Simulation summary

compound, space group, case, functional, remark, result
zinc-blende InP, F-43m, "N on P's site next to O on P's site, charge +1, Cs symmetry, local vibrational mode: the 4th highest of 6", r2SCAN meta-GGA, the structure may be metastable in r2SCAN, harmonic frequency 392 1/cm; harmonic vibrational frequency with ¹⁸O substituted for ¹⁶O at the defect O atom 372 1/cm
"SiH3N(CH3)2 adsorbate on delta-Ni2Si(100) indexed with b < a < c, Ni termination, precovered with Si at 13.4 nm⁻²", -, 1.05 nm² cell, rev-vdW-DF2, this method missed its lab check on clean surfaces; the surface itself rearranges, adsorption energy (negative values indicate binding) -1.00 eV
β-Ga2O3, -, "Si_Ga–Ti_Ga complex, charge +1, at a 4-fold site of Ga and a 6-fold site of Ga, Cs symmetry, local vibrational mode: the 4th highest of 4, mostly of atoms other than the defect's Si", r2SCAN meta-GGA, "its lab check passed, but had no case like this; may lie within the host's longitudinal optical band", ²⁸Si→³⁰Si isotope shift of the harmonic frequency for the defect's Si atom -1.1 1/cm
B3 AlAs, -, "Cr_Al, net spin 2 μB at charge +1 and 3 μB at charge 0", HISS + one-dimensional multiphonon theory with HSE06 coupling, "may be a broken-symmetry spin state; from an extrapolated curve; such values missed their lab check badly, and real capture can be far faster", "direct multiphonon hole capture cross-section at room temperature, charge state 0 8.4e-15 cm²"
amorphous-phase LaAlO3, -, "reaction Al-O + HF → Al-F + H-O of one molecule with one Al-O bond, at one 1.77 Å bond picked as typical, with the attacked Al bonded to 4 O, and the leaving O to 1 Al and 3 La at angles of 98°, 101° and 139° to the bond", r2SCAN+rVV10, this method missed its lab check on reaction energies; a learned potential made the glass; other bonds change too; the search is unsure in glasses with a metal; the molecule falls apart with no barrier; the attacked bond doesn't fully break; includes a lasting rearrangement of the glass, "Gibbs energy of reaction ΔrG (25 °C, all partial pressures 1 bar) 0.25 eV; Gibbs energy of reaction ΔrG (400 °C, all partial pressures 1 bar) 0.84 eV; Gibbs energy of reaction ΔrG (900 °C, all partial pressures 1 bar) 1.60 eV"
"N-doped ZnSe (F-43m, 6.25% of Se sites substituted, 1.4×10²¹ cm⁻³)", -, "periodic array of neutral dopants, at the undoped r2SCAN lattice", r2SCAN meta-GGA, not checked against measurements, (E_VBM − EF)_SOC − (E_VBM − EF)_noSOC for the rigid-band pristine host with the same number of holes 0.102 eV
V_N–H pair near the SiO2/GaN heterointerface on the polar faces, -, "1.3 Å into the GaN from interface 1, the Ga face, (0001), of GaN against SiO2", HSE06 hybrid DFT, one site in one model; the passivant doesn't stay bonded at the defect, "net spin moment of the cell at charge -2 0.00 Bohr magnetons; closest-neighbor bond length of the H atom, to N, charge state -2 1.022 Å; IAO charge on the hydrogen atom (q = -2) 0.31 e"
(001) surface of SnF4, -, "top Sn atom (originally bonded to 6 F) carrying 1 NMe3, 1.65 nm² cell", r2SCAN+rVV10, -, Sn Bader charge 2.72 e; total Bader charge on the ligands 0.37 e; displacement of the Sn atom toward the vacuum 0.25 Å; minimum Sn-surface bond length 2.09 Å; residual coordination number of the Sn atom to the surface 5
aqueous-phase hydrolysis of the Si-O linkage by water in the SiF3-OSiH3 cluster representing SiO2, -, "no further explicit waters, etchant at 1 mol/L, associative path", LC-ωPBE-D3(BJ)/SMD//B3LYP-D4, this method missed its lab check, "G_rel of the reactant complex (RC) at 25 °C, with the infinitely separated reactants set to zero 16.1 kJ/mol; Gibbs energy of activation Δ‡G for TS1 measured from the isolated reactants (formation of the Si-O bond, 25 °C) 27.7 kJ/mol; free energy of intermediate 1 (adduct) at 25 °C with respect to the separated reactants 21.6 kJ/mol; Gibbs energy ΔG of transition state 2 (transfer of hydrogen) relative to the infinitely separated reactants at 25 °C 109.4 kJ/mol; G_rel of intermediate 2 (adduct, 25 °C, reference: reactants at infinite separation) 39.1 kJ/mol; Gibbs free energy of TS3 (Si-O bond cleavage) relative to the separated reactants at 25 °C 45.1 kJ/mol"
a-In-Zn-O (cation ratio In:Zn = 1:2), -, "O atom (bonded to 2 In and 2 Zn; 3.86 Å from the defect) at an O vacancy (charge 0; the missing O was bonded to 2 In and 2 Zn; nearest metals Zn at 1.7 Å, In at 2.1 Å, In at 2.1 Å, Zn at 2.7 Å and Zn at 3.3 Å)", LAK on r2SCAN geometries, such values missed their lab check; a learned potential made the glass; it may ionize in a larger cell, oxygen-17 quadrupolar coupling C_Q 1.45 MHz
zircon-type HfSiO4, -, "B_Si–F_O complex, charge -1, spin 1/2, about Cs symmetry, nucleus: Hf with 7 O at 2.09 to 2.32 Å and 1 F at 2.18 Å, 3.39 Å from the atom with the most spin", DD-PBE0 on HSE06 geometries, this charge is never the stable one; the isotropic part lacks core polarization, isotropic hyperfine coupling constant of ¹⁷⁷Hf 28.9 MHz; dipolar ¹⁷⁷Hf hyperfine coupling constant T (A∥ = a_iso + 2T) 1.32 MHz
"Au(100) slab, initially bare, with H surface coverage of 0.7 atoms per square nanometre", -, 1.34 nm² cell, r2SCAN+rVV10, from a provisional projection, "average back-bond ICOHP to Au before surface modification (bonds that stay intact, surface Au that receives 1 added H) -0.71 eV; ICOHP_avg,after of retained Au–Au back bonds for surface Au coordinated by 1 added H -0.62 eV"
Mo3Al, Pm-3n, "vacancy-mediated Y diffusion, on Mo's site, paired with a vacancy of Mo", r2SCAN meta-GGA, not checked against measurements; activation energies built on it missed their lab check, "migration barrier Em (∥ [010]) 4.70 eV; upper bound on the 3D migration barrier 4.83 eV; highest saddle-point energy for solute jumps, relative to the most stable solute–vacancy pair 4.70 eV"
bare GaP(110), -, "etch step *Ga + *PH2 + HF(g) → *Ga-F + PH3(g) (HF turning PH2 into PH3; once the site has reacted with 2 HF), 1.25 nm² cell", r2SCAN+rVV10, -, ΔE_ZPE of adsorption into the pre-reaction state 0.04 eV; ΔZPE of reaction (isolated reactants to isolated products) -0.06 eV
"amorphous mixed oxide of indium, gallium and zinc in the atomic proportions 3:2:1", -, "O atom (bonded to 1 In and 2 Ga; 3.93 Å from the defect) at an O vacancy (charge +2; the missing O was bonded to 1 In and 2 Ga; nearest metals In at 1.9 Å, Ga at 2.2 Å, Ga at 2.7 Å, Ga at 3.4 Å and Ga at 3.5 Å)", LAK on r2SCAN geometries, such values missed their lab check; a learned potential made the glass; includes a lasting rearrangement of the glass, oxygen-17 quadrupolar coupling C_Q 3.81 MHz
HfO2 with an interfacial layer of SiO2 on Si0.75Ge0.25(001) strained to match silicon, -, Si atom (bonded to 3 Si at 2.30 to 2.34 Å and 1 Ge at 2.37 Å; 4.1 Å from the defect's centre; 6.0 Å into the Si0.75Ge0.25 from the Si0.75Ge0.25/SiO2 interface at the channel's upper face) at C on Si's site with added H (charge -1; 3.0 Å into the Si0.75Ge0.25 from the Si0.75Ge0.25/SiO2 interface at the channel's upper face) in a stack, r2SCAN ΔSCF on HSE06 geometries, atoms' shifts narrowly missed their lab check; one small model of the interface; the alloy is an ordered stand-in; the frozen core made Si's shifts 12% too large in test molecules, XPS binding-energy shift of Si 2p from the same atom's defect-free value -0.54 eV
regular silicon-oxygen bond near the interface of amorphous Al2O3 on amorphous SiO2, -, "0.4 Å into the amorphous Al2O3 from interface 1, total charge 0, reaction: Si-O + H2O → Si-OH + H-O", HISS, one path at one site in one model; the molecule starts bonded to another atom; not checked against measurements, forward reaction barrier 2.69 eV; energy of the final state relative to the initial state 0.74 eV
4H-SiC, -, "O_C–Sc_Si complex, on the hexagonal site of C and the quasi-cubic site of Si, net spin 0 μB at charge +1 and 1 μB at charge 0", HSE06 hybrid DFT, -, mass-weighted atomic displacement between the relaxed +1 and 0 charge states 2.73 amu^½ Å; peak atomic displacement for the +1/0 charge-state pair 0.50 Å
HfZrO4, P2_1, "Pb_Zr, an ordered alloy", HSE06 hybrid DFT, "spin-orbit coupling matters here, and is left out; the host's gap may be too narrow", E(0/2−) - E_VBM 3.04 eV; E_CBM - E(0/2−) 2.70 eV
alpha-Al2O3, -, "Zn_Al–Cu_i complex, charge +1, spin 1/2, about C1 symmetry, nucleus: Zn with 6 O at 1.93 to 2.13 Å and 1 Cu at 2.18 Å, part of the defect, 2.18 Å from the atom with the most spin", r2SCAN on HSE06 geometries, the isotropic part lacks core polarization, isotropic hyperfine coupling constant of ⁶⁷Zn -6.83 MHz; b(⁶⁷Zn) (hyperfine convention A∥ = a + 2b) 0.16 MHz
gas-phase protolysis Nb((CH3)3CN)(N(CH3)2)3 + CH3OH → Nb((CH3)3CN)(N(CH3)2)2(CH3O) + HN(CH3)2, -, -, transition-state theory with Eckart tunneling on ωB97M-V//ωB97X-D3(BJ), "this method missed its lab check on rates; overstated, as the saddle lies below the reactants", "log10 k at 100 °C (high-pressure limit, k in cm³ molecule⁻¹ s⁻¹) -12.1; log10 k at 200 °C (high-pressure limit, k in cm³ molecule⁻¹ s⁻¹) -12.7; log10 k at 300 °C (high-pressure limit, k in cm³ molecule⁻¹ s⁻¹) -13.0; log10 k at 400 °C (high-pressure limit, k in cm³ molecule⁻¹ s⁻¹) -13.2"
amorphous-phase Zr2Al2O7, -, "reaction Zr-O + HBr → Zr-Br + H-O of one molecule with one Zr-O bond, at one 2.17 Å bond picked as typical, with the attacked Zr bonded to 8 O, and the leaving O to 1 Al and 2 Zr at angles of 97° and 112° to the bond", r2SCAN+rVV10, this method missed its lab check on reaction energies; a learned potential made the glass; other bonds change too; the search is unsure in glasses with a metal; the molecule splits at another bond first; the attacked bond doesn't fully break, "Gibbs energy of reaction ΔrG (25 °C, all partial pressures 1 bar) 3.00 eV; Gibbs energy of reaction ΔrG (400 °C, all partial pressures 1 bar) 3.64 eV; Gibbs energy of reaction ΔrG (900 °C, all partial pressures 1 bar) 4.47 eV"
six-coordinated surface site of GaF3(01-12), -, "reaction GaBr2* + F* → Ga vacancy + GaFBr2(g) at a top Ga atom (originally bonded to 6 F), 2.01 nm² cell", r2SCAN+rVV10, not checked against measurements; a state may be metastable, E_des of the etch product 3.92 eV
the gas-phase protolysis WClF5 + HCl → WCl2F4 + HF, -, -, ωB97M-V//ωB97X-D3(BJ), this method missed its lab check on activation energies, activation enthalpy at 298 K relative to the separated reactants on the singlet surface 103.0 kJ/mol
a-In-Zn-O (cation ratio In:Zn = 2:1), -, "Zn atom (bonded to 5 O; 2.73 Å from the defect) at interstitial H (charge +1; as a hydroxyl; nearest metals In at 2.5 Å, In at 2.6 Å, Zn at 2.7 Å, In at 2.8 Å and Zn at 2.9 Å)", r2SCAN meta-GGA, "not checked against measurements; a learned potential made the glass; without the cell's charged background, about 0.2 eV higher per unit of positive charge; with the core hole its sign may differ", initial-state chemical shift of the Zn 1s binding energy from its mean in the defect-free film 0.03 eV; defect-induced initial-state shift in the Zn 1s binding energy of the same atom 0.05 eV
bare Si(100) p(2x2) slab with tilted dimers, -, "one impact of a neutral 50 eV Ar atom, incident at 75° from the normal, on a line that passes 0.90 Å from Si at the top and 1.96 Å from Si 0.7 Å below the top, slab at 0 K", r2SCAN molecular dynamics, "one trajectory, not a mean", E_kin of the remaining atoms at the final time step (573 fs) 1.97 eV; potential energy change at the end of the simulation (573 fs) 2.55 eV; heat carried away to the surrounding material via damping during the entire 573 fs simulation 7.56 eV
GdScO3 with the perovskite structure, -, "(111) film at +2% biaxial strain, space group P21/c, pseudocubic axes a ≤ b ≤ c", PBEsol on r2SCAN+rVV10 geometries, not checked against measurements, ⟨Z*aa⟩ of O -2.71 e; average Born dynamical charge of O along b -2.71 e; mean Z*cc(O) -2.47 e
N_Si point defect near the HfO2/Si(001) interface, -, "1.8 Å into the Si from interface 1, the upper (001) face of Si against HfO2", HISS, one site in one model; one charge is only metastable; includes a wider rearrangement of the stack; its rebonding leaves an atom further out short of a bond; the same calculation in HSE06 missed its lab check, Fermi energy relative to the Si VBM at which charge states -1 and -2 are equally stable 3.23 eV
monoclinic HfO2, P21/c, "N on O's site next to N on O's site, on the O site with 3 Hf neighbours at a mean 2.08 Å and the O site with 3 Hf neighbours at a mean 2.08 Å, net spin 1 μB at charge +3 and 2 μB at charge +2, in a metastable form at charge +3", r2SCAN meta-GGA, it has rearranged away from the named sites; the spin is unsure; such values missed their lab check, "ΔE_rel at q = +3, initial geometry q = +2 1.13 eV; dimensionless Huang–Rhys coupling constant S for the defect relaxing in charge state +3 from its charge +2 geometry 29; effective phonon energy at charge +3, +3/+2 configuration coordinate 33 meV; ΔE_rel at q = +2, initial geometry q = +3 1.24 eV; dimensionless Huang–Rhys coupling constant S for the defect relaxing in charge state +2 from its charge +3 geometry 32; effective phonon energy at charge +2, +3/+2 configuration coordinate 34 meV"
zinc-blende InAs, F-43m, "Co on In's site, charge -1, 3 unpaired electrons, no free-carrier scattering, 1e20 defects/cm³", HSE06 (partly with r2SCAN force constants) + T-matrix and Boltzmann transport, the same calculation in r2SCAN missed its lab check on dopants that give free carriers; the defect's scattering is probably a little low; leaves out scattering by the defect's spin or reorientation, "lattice thermal conductivity suppression (1 − κL/κL,0) at room temperature 21 %; extra thermal resistivity at room temperature 9.7 m K/kW"
low-cristobalite SiO2(101) carrying 4.9 single (Q³) SiOH groups per 100 Å², -, "reaction Ga-O-H* + ZrCl4 → Ga-O-ZrCl3* + HCl (next cycle's ligand exchange; following O-H* + GaMe3 → O-GaMe2* + CH4 and then O-GaMe2* + H2O → O-GaMe(OH)* + CH4 and then O-GaMe(OH)* + H2O → O-Ga(OH)2* + CH4; the grafted Ga is bonded to one O and one OH of the surface), 1.63 nm² cell", r2SCAN+rVV10, the starting surface has a lower form, "ZPE contribution to Ea (from the adsorbed state) -0.10 eV; zero-point correction to ETS − E(separated reactants) -0.08 eV; change in zero-point energy upon adsorption, before any reaction 0.02 eV; ΔZPE (separated reactants → separated products) -0.10 eV"
"Ag(111) slab, initially bare, with H surface coverage of 10.4 atoms per square nanometre", -, "removal of one surface atom as AgH(g), 0.86 nm² cell", RPBE//r2SCAN+rVV10, not checked against measurements; an upper bound, "lowest removal energy found among the sites, with any ligands supplied by the surface 1.91 eV"